DFT results

We ran r2SCAN+rVV10 and r2SCAN on triclinic ZnGaAlTe3Se [P1] (remark: signs depend on the cell's orientation) and found that its d31 is 0.0 pC/N, its d32 is 0.7 pC/N, its d33 is -0.6 pC/N, its d34 is 0.3 pC/N, its d35 is 0.0 pC/N and its d36 is -2.0 pC/N.